DFT results

| crystal | symmetry | system | theory | remark | result |
|---|---|---|---|---|---|
| TiAl₂ | Cmmm | Al lattice sites left vacant at random, 6.2 defects per 100 lattice sites, i.e. 9% of the Al sublattice | LDA on PBEsol geometries | - | DOS at EF 0.66 states/(eV atom) |
| Cu | Fm3̄m | unsupported 1.24-nm-thick nanosheet with (111) faces, made, 6-layer slab | DFT-r2SCAN | - | DOS at EF 0.297 states/(eV atom) |
| amorphous solid TiC | - | formed by rapid cooling of the melt | r2SCAN on PBEsol geometries | some light atoms bonded to each other; not fully relaxed; a learned potential made the glass | density of states at the Fermi energy N(EF) 0.40 states/(eV atom); energy above the Fm-3m crystal 0.525 eV/atom |
| AlPt | P2₁3 | unsupported 0.34-nm-thick nanosheet with (110) faces, made, 6 atomic layers, Al termination on both faces, as-cut d12 = 0.65 Å to the mixed Al/Pt subsurface layer | PBEsol on rescaled r2SCAN geometries | - | DOS at EF 0.521 states/(eV atom) |
| MoP | P6̄m2 | free-standing wire, 1.21 nm across and running along [21̄1̄0],, 26 atoms per unit cell, composition Mo₁₃P₁₃ | PBEsol on rescaled r2SCAN geometries | functionals differ widely on its moments | DOS at EF 0.953 states/(eV atom) |
| Ta | Im-3m | free-standing 0.67 nm thick (111) film, 7 atomic layers | PBEsol + non-self-consistent spin-orbit coupling on rescaled r2SCAN geometries | functionals differ widely on its moments | DOS at EF 1.14 states/(eV atom) |
| AlIr | Pm3̄m | Ir lattice sites left vacant at random, 11.8 defects per 100 lattice sites, i.e. 24% of the Ir sublattice | DFT-PBEsol | - | DOS at EF 0.24 states/(eV atom) |
| MoSi2 | I4/mmm | randomly placed Mo atoms on Si sites, 12.2 per 100 lattice sites, or 18% of the Si sites | LDA on PBEsol geometries | run without spin, though such a defect may be magnetic; a cell changed shape, which a film might not allow | DOS at EF 0.37 states/(eV atom) |